formula, symmetry, functional, result
Ba2Pt3AgBi4, #115, r²SCAN+rVV10, average volume of barium atoms by Bader partitioning 27.0 Å3; average volume of platinum atoms by Bader partitioning 27.3 Å3; average volume of silver atoms by Bader partitioning 22.0 Å3; average volume of bismuth atoms by Bader partitioning 26.8 Å3
Sn5As4Se, #12, DFT (r2SCAN), average volume of tin atoms by Bader partitioning 22.2 Å3; average volume of arsenic atoms by Bader partitioning 26.0 Å3; average volume of selenium atoms by Bader partitioning 27.9 Å3
Pd3Cd2In, #65, DFT (r2SCAN), average volume of palladium atoms by Bader partitioning 18.2 Å3; average volume of cadmium atoms by Bader partitioning 16.0 Å3; average volume of indium atoms by Bader partitioning 15.9 Å3
Ta2Cr3Cu, #194, DFT (r2SCAN), average volume of tantalum atoms by Bader partitioning 15.5 Å3; average volume of chromium atoms by Bader partitioning 12.4 Å3; average volume of copper atoms by Bader partitioning 13.4 Å3
LaRu2SiC, #63, DFT (r2SCAN), average volume of lanthanum atoms by Bader partitioning 19.1 Å3; average volume of ruthenium atoms by Bader partitioning 17.5 Å3; average volume of silicon atoms by Bader partitioning 14.4 Å3; average volume of carbon atoms by Bader partitioning 11.8 Å3
ZrPtGa, #189, DFT (r2SCAN), average volume of zirconium atoms by Bader partitioning 13.6 Å3; average volume of platinum atoms by Bader partitioning 24.2 Å3; average volume of gallium atoms by Bader partitioning 15.1 Å3
Ca2AgSi, Fm-3m, DFT (r2SCAN), average volume of calcium atoms by Bader partitioning 14.3 Å3; average volume of silver atoms by Bader partitioning 29.8 Å3; average volume of silicon atoms by Bader partitioning 36.3 Å3
MgNi2Sn, #194, DFT (r2SCAN), average volume of magnesium atoms by Bader partitioning 5.6 Å3; average volume of nickel atoms by Bader partitioning 16.0 Å3; average volume of tin atoms by Bader partitioning 21.7 Å3
copper cobalt sulfide (CuCo2S4), #227, DFT (r2SCAN), average volume of copper atoms by Bader partitioning 13.1 Å3; average volume of cobalt atoms by Bader partitioning 9.0 Å3; average volume of sulfur atoms by Bader partitioning 18.4 Å3
Ta2MoMn, #51, DFT (r2SCAN), average volume of tantalum atoms by Bader partitioning 15.1 Å3; average volume of molybdenum atoms by Bader partitioning 17.3 Å3; average volume of manganese atoms by Bader partitioning 14.2 Å3
KZnBi, P63/mmc, r²SCAN+rVV10, average volume of potassium atoms by Bader partitioning 23.3 Å3; average volume of zinc atoms by Bader partitioning 25.0 Å3; average volume of bismuth atoms by Bader partitioning 49.6 Å3
Rh5PdAl6, #71, DFT (r2SCAN), average volume of rhodium atoms by Bader partitioning 21.8 Å3; average volume of palladium atoms by Bader partitioning 20.3 Å3; average volume of aluminum atoms by Bader partitioning 5.2 Å3
BaSrMgCl6, #163, r²SCAN+rVV10, average volume of barium atoms by Bader partitioning 28.2 Å3; average volume of strontium atoms by Bader partitioning 18.8 Å3; average volume of magnesium atoms by Bader partitioning 5.5 Å3; average volume of chlorine atoms by Bader partitioning 35.7 Å3
MgMn2O4, I41/amd, r²SCAN+U, average volume of magnesium atoms by Bader partitioning 5.3 Å3; average volume of manganese atoms by Bader partitioning 8.0 Å3; average volume of oxygen atoms by Bader partitioning 13.8 Å3
Na3HfF8, Cmcm, DFT (r2SCAN), average volume of sodium atoms by Bader partitioning 8.6 Å3; average volume of hafnium atoms by Bader partitioning 9.8 Å3; average volume of fluorine atoms by Bader partitioning 17.5 Å3
LiZnFeF6, P321, r²SCAN+U, average volume of lithium atoms by Bader partitioning 2.8 Å3; average volume of zinc atoms by Bader partitioning 8.6 Å3; average volume of iron atoms by Bader partitioning 7.2 Å3; average volume of fluorine atoms by Bader partitioning 12.9 Å3
LiMnGeO4, #74, r²SCAN+U, average volume of lithium atoms by Bader partitioning 3.2 Å3; average volume of manganese atoms by Bader partitioning 8.0 Å3; average volume of germanium atoms by Bader partitioning 6.2 Å3; average volume of oxygen atoms by Bader partitioning 13.4 Å3
YbMoO4Cl, #2, DFT (r2SCAN), average volume of ytterbium atoms by Bader partitioning 12.6 Å3; average volume of molybdenum atoms by Bader partitioning 10.7 Å3; average volume of oxygen atoms by Bader partitioning 15.9 Å3; average volume of chlorine atoms by Bader partitioning 30.0 Å3
Sc2RhGa3, #69, DFT (r2SCAN), average volume of scandium atoms by Bader partitioning 11.2 Å3; average volume of rhodium atoms by Bader partitioning 23.2 Å3; average volume of gallium atoms by Bader partitioning 19.0 Å3
La2Al2GeS8, Cmc21, DFT (r2SCAN), average volume of lanthanum atoms by Bader partitioning 21.4 Å3; average volume of aluminum atoms by Bader partitioning 4.9 Å3; average volume of germanium atoms by Bader partitioning 12.7 Å3; average volume of sulfur atoms by Bader partitioning 29.0 Å3
Y4Mo2Si3C3, #15, DFT (r2SCAN), average volume of yttrium atoms by Bader partitioning 14.6 Å3; average volume of molybdenum atoms by Bader partitioning 14.9 Å3; average volume of silicon atoms by Bader partitioning 23.3 Å3; average volume of carbon atoms by Bader partitioning 14.3 Å3
HgCrTeO6, C2/c, DFT (r2SCAN), average volume of mercury atoms by Bader partitioning 19.7 Å3; average volume of chromium atoms by Bader partitioning 6.9 Å3; average volume of tellurium atoms by Bader partitioning 8.7 Å3; average volume of oxygen atoms by Bader partitioning 13.6 Å3
MoGa4, #229, DFT (r2SCAN), average volume of molybdenum atoms by Bader partitioning 18.3 Å3; average volume of gallium atoms by Bader partitioning 20.2 Å3
ScHfCo4, F-43m, DFT (r2SCAN), average volume of scandium atoms by Bader partitioning 10.2 Å3; average volume of hafnium atoms by Bader partitioning 14.2 Å3; average volume of cobalt atoms by Bader partitioning 14.3 Å3